First-principles data

InAl5 (space group P4/mmm), (110) surface, 10.4 Å film; HSE03; DOS near E$_{F}$ (about ±0.2 eV) 0.399 states/eV per atom
cubic gadolinium monobismuthide (space group #225), (001) face, slab thickness = 15.7 Å; DFT-PBEsol (remark: doubtful: the average over energy may be far from the value at the Fermi level itself, and can even change the other way); DOS near E$_{F}$ (about ±0.2 eV) 0.258 states/eV per atom; spin polarization around the Fermi energy -29.85 %
LaYGe3 (space group Cmcm); DFT (LDA); DOS near E$_{F}$ (about ±0.2 eV) 0.546 states/eV per atom
tetragonal Hf$_{8}$Si (space group #139); DFT-r2SCAN; DOS near E$_{F}$ (about ±0.2 eV) 0.889 states/eV per atom
orthorhombic SrZn$_{2}$InGa (space group #44); r²SCAN+D4; DOS near E$_{F}$ (about ±0.2 eV) 0.322 states/eV per atom
tetragonal VRuGa (space group #107), (110) face, slab thickness = 10.6 Å; DFT-HSE06; DOS near E$_{F}$ (about ±0.2 eV) 0.415 states/eV per atom
GaAlGe, (110) film, about 11 Å thick (on the ordered crystal's own axes), with Cd for the outermost Al; DFT-PBEsol; DOS near E$_{F}$ (about ±0.2 eV) 0.376 states/eV per atom
trigonal LaZrPd$_{2}$Sb$_{2}$ (space group #164), (11$\bar{2}$0) face, slab thickness = 9.1 Å; DFT-HSE06; DOS near E$_{F}$ (about ±0.2 eV) 0.508 states/eV per atom
tetragonal SrPt$_{2}$CuGa (space group #119), (100) face, slab thickness = 6.3 Å; MS-PBEl (remark: doubtful); DOS near E$_{F}$ (about ±0.2 eV) 0.379 states/eV per atom
IrRh (space group Pmmn), (001) surface, 10.8 Å film; rev-vdW-DF2; DOS near E$_{F}$ (about ±0.2 eV) 1.302 states/eV per atom
NbNi2Si2 (space group I4/mmm); DFT-HSE06; DOS near E$_{F}$ (about ±0.2 eV) 0.291 states/eV per atom
orthorhombic Pd$_{3}$Se$_{2}$ (space group #63), (100) face, slab thickness = 5.4 Å; SOGGA (remark: doubtful); DOS near E$_{F}$ (about ±0.2 eV) 0.474 states/eV per atom
tetragonal Mg$_{2}$TiAu$_{3}$ (space group #123), (110) face, slab thickness = 6.7 Å; DFT-r2SCAN; DOS near E$_{F}$ (about ±0.2 eV) 0.556 states/eV per atom; max. atomic spin moment m$_{s}$ 1.099 μ_B
tetragonal CaAuAl (space group #129), (100) face, slab thickness = 10.7 Å; DFT-HSE06; DOS near E$_{F}$ (about ±0.2 eV) 0.462 states/eV per atom
tetragonal ytterbium nickel borocarbide (space group #139), (100) face, slab thickness = 3.5 Å; DFT-HSE06; DOS near E$_{F}$ (about ±0.2 eV) 0.335 states/eV per atom
orthorhombic Sc$_{3}$BiTe$_{2}$ (space group #71), (001) face, slab thickness = 18.6 Å; DFT-PBEsol; DOS near E$_{F}$ (about ±0.2 eV) 0.751 states/eV per atom
tetragonal YHf$_{4}$Ru$_{5}$ (space group #123); vdW-DF2; DOS near E$_{F}$ (about ±0.2 eV) 0.253 states/eV per atom
orthorhombic CoSn$_{4}$ (space group #68), (110) face, slab thickness = 10.9 Å; DFT-r2SCAN (remark: doubtful); DOS near E$_{F}$ (about ±0.2 eV) 0.623 states/eV per atom
tetragonal SmAuBi$_{2}$ (space group #129), (100) face, slab thickness = 4.6 Å; DFT-PBEsol; DOS near E$_{F}$ (about ±0.2 eV) 2.659 states/eV per atom; spin polarization around the Fermi energy 87.71 %; max. atomic spin moment m$_{s}$ 5.489 μ_B
α-Sr$_{2}$CrO$_{4}$; DFT (LDA); DOS near E$_{F}$ (about ±0.2 eV) 0.392 states/eV per atom; spin polarization around the Fermi energy 86.51 %; max. atomic spin moment m$_{s}$ 1.597 μ_B
trigonal Hf$_{2}$ZrC$_{2}$N (space group #164), (10$\bar{1}$0) face, slab thickness = 8.4 Å; DFT-HSE06; DOS near E$_{F}$ (about ±0.2 eV) 0.403 states/eV per atom
Ti6GaN (space group R-3), (11-20) surface, 11.5 Å film; DFT-r2SCAN; DOS near E$_{F}$ (about ±0.2 eV) 1.076 states/eV per atom
tetragonal HfCuGeSi (space group #129), (101) face, slab thickness = 10.3 Å; DFT (LDA); DOS near E$_{F}$ (about ±0.2 eV) 0.482 states/eV per atom
tetragonal MgZr$_{2}$Pt (space group #99), (110) face, slab thickness = 9.4 Å; DFT-r2SCAN; DOS near E$_{F}$ (about ±0.2 eV) 0.779 states/eV per atom
Y3RhGa3Sn2, (10-10) film, about 12 Å thick (on the ordered crystal's own axes); DFT-r2SCAN; DOS near E$_{F}$ (about ±0.2 eV) 0.467 states/eV per atom
ZrMnPt2 (space group I-4m2); DFT-r2SCAN; DOS near E$_{F}$ (about ±0.2 eV) 0.356 states/eV per atom; average band velocity magnitude at E$_{F}$ 5.210 10⁵ m/s; spin polarization around the Fermi energy -32.74 %; max. atomic spin moment m$_{s}$ 3.796 μ_B
tetragonal PtIn$_{5}$ (space group #140), (110) face, slab thickness = 7.0 Å; vdW-DF-C09; DOS near E$_{F}$ (about ±0.2 eV) 0.513 states/eV per atom
orthorhombic Ba$_{3}$Ga$_{2}$Ge$_{2}$ (space group #71), (010) face, slab thickness = 5.0 Å; DFT-PBEsol; DOS near E$_{F}$ (about ±0.2 eV) 0.990 states/eV per atom
tetragonal AgCu$_{2}$Al (space group #99), (110) face, slab thickness = 8.7 Å; DFT-r2SCAN; DOS near E$_{F}$ (about ±0.2 eV) 0.351 states/eV per atom
tetragonal Ir$_{2}$AuZn$_{3}$ (space group #123), (101) face, slab thickness = 11.6 Å; DFT (LDA); DOS near E$_{F}$ (about ±0.2 eV) 0.459 states/eV per atom
hexagonal Sc$_{4}$InC$_{2}$S (space group #187), (11$\bar{2}$0) face, slab thickness = 5.0 Å; HISS; DOS near E$_{F}$ (about ±0.2 eV) 0.209 states/eV per atom
Rh2Zn4GeSi (space group P-6m2), (11-20) surface, 4.1 Å film; r²SCAN+SOC; DOS near E$_{F}$ (about ±0.2 eV) 0.604 states/eV per atom